Computed values

crystal  symmetry  case  functional  result  expt.
Pt15Sc16GeO56  R-3m  -  r²SCAN  D_calc 8.03 g/cm3; energy relative to competing phases 3 meV per atom; cohesion energy 5.74 eV/atom  -
VP2O7  P21  -  r2SCAN+U  D_calc 2.97 g/cm3; energy relative to competing phases -10 meV per atom  -
Ce2Rh3Bi5  #36  -  r²SCAN  D_calc 11.11 g/cm3; energy relative to competing phases 58 meV per atom; cohesion energy 4.12 eV/atom; electronic density of states at the Fermi level N(EF) 0.45 per eV per atom  -
Y16Mo15O44(AsO4)  #2  -  r2SCAN+U  D_calc 6.21 g/cm3; energy relative to competing phases 34 meV per atom  -
Zr3Te2  I4/mmm  -  r2SCAN+rVV10  D_calc 6.82 g/cm3; energy relative to competing phases 41 meV per atom; cohesion energy 5.41 eV/atom; electronic density of states at the Fermi level N(EF) 0.37 per eV per atom  -
Ti4CrGe3  P-31m  -  r²SCAN  D_calc 6.24 g/cm3; energy relative to competing phases 23 meV per atom; cohesion energy 4.86 eV/atom; electronic density of states at the Fermi level N(EF) 0.49 per eV per atom  -
Co8Si31B  #25  non-spin-polarized  r²SCAN  D_calc 4.09 g/cm3; cohesion energy 4.80 eV/atom; electronic density of states at the Fermi level N(EF) 0.183 per eV per atom  -
1T-RhTe2  -  non-spin-polarized  r2SCAN+rVV10  D_calc 8.26 g/cm3; cohesion energy 4.05 eV/atom; electronic density of states at the Fermi level N(EF) 0.53 per eV per atom  RhTe2 (P-3m1): density = 8.26 g/cm³ (X-ray density)
Mo2Si  #140  -  r²SCAN  D_calc 8.44 g/cm3; energy relative to competing phases 60 meV per atom; cohesion energy 5.61 eV/atom; electronic density of states at the Fermi level N(EF) 0.73 per eV per atom  -
Sc3Si  #86  -  r²SCAN  D_calc 3.14 g/cm3; energy relative to competing phases 36 meV per atom; cohesion energy 4.69 eV/atom; electronic density of states at the Fermi level N(EF) 0.94 per eV per atom  -
ZrV2Ga4  I4/mmm  -  r2SCAN+rVV10  D_calc 7.29 g/cm3; energy relative to competing phases -52 meV per atom; cohesion energy 4.51 eV/atom; electronic density of states at the Fermi level N(EF) 0.17 per eV per atom  -
DyNiZn  #189  -  r²SCAN  D_calc 9.14 g/cm3; energy relative to competing phases 1 meV per atom; electronic density of states at the Fermi level N(EF) 0.70 per eV per atom  -
InGeSb  #164  -  r2SCAN+rVV10  D_calc 5.56 g/cm3; energy relative to competing phases 146 meV per atom; cohesion energy 3.16 eV/atom; electronic density of states at the Fermi level N(EF) 0.11 per eV per atom  -
Pb6IrO12  #148  -  r²SCAN  D_calc 10.11 g/cm3; energy relative to competing phases 62 meV per atom; cohesion energy 4.06 eV/atom; electronic density of states at the Fermi level N(EF) 0.30 per eV per atom  -
Co2Si(P2O7)2  #15  -  r2SCAN+U  D_calc 3.27 g/cm3; energy relative to competing phases -1 meV per atom  -
Ti4N  #12  -  r²SCAN  D_calc 4.71 g/cm3; energy relative to competing phases 14 meV per atom; cohesion energy 5.57 eV/atom; electronic density of states at the Fermi level N(EF) 0.48 per eV per atom  -